| Crystal | Space group | System | Functional | Remark | net spin magnetic moment per cell [μB] | Largest local spin magnetic moment μ_spin [μB] |
|---|---|---|---|---|---|---|
| TiS₃ | P2₁/m | substitutional Re on the Ti site, 1 of 8 replaced | DFT-LDA | doubtful | 0.000 | 0.000 |